Crystal & Space group & System & Theory & Remark & Result \\
\hline
corundum (Al₂O₃) & - & N interstitial, charge 0, spin 1/2, about C1 symmetry, nucleus: O with 4 Al at 1.81 to 2.04 Å, 3.3 Å from the atom with the most spin & DD-PBE0 on HSE06 geometries & - & ¹⁷O isotropic hyperfine coupling constant -12.9 MHz; b(¹⁷O) in A∥ = a + 2b -4.57 MHz; CQ(¹⁷O) 3.47 MHz; spin-up minus spin-down electron count in the atom's Voronoi cell 0.024 electrons \\
monoclinic HfO₂ & P2₁/c & H interstitial next to the H interstitial, charge +1, spin 1/2, about C1 symmetry, nucleus: O with 4 Hf at 2.12 to 2.28 Å, 2.13 Å from the atom with the most spin & HSE06 & this charge is never the stable one & ¹⁷O isotropic hyperfine coupling constant -1.85 MHz; b(¹⁷O) in A∥ = a + 2b -6.92 MHz; CQ(¹⁷O) -0.40 MHz; nuclear quadrupole coupling asymmetry η 0.88; spin-up minus spin-down electron count in the atom's Voronoi cell 0.085 electrons; l = 1 component of the spin population in the atom's PAW sphere 0.019 electrons \\